DFT results

r2SCAN+rVV10 run on La₆Bi₂Sb₃Se in C2/m, No. 12 finished: states at the Fermi level per eV per atom of its element (Se 4p) = 0.031
DFT-r2SCAN run on Cu7AgAu4 in C2/m finished: permittivity at 633 nm (ε1) = -12, permittivity at 633 nm (ε2) = 10